Calculated properties

Formula & Space group & System & Theory & Theoretical band gap [eV] & experiment \\
\hline
Te1 Zn1 & P6₄22 & biaxial ε∥ = -1.2%, (11-20) plane & GW (G0W0 from r²SCAN) & 1.40 & unstrained Te1 Zn1 (phase not stated): band gap 2.25 eV (direct, mainly room-temperature values) \\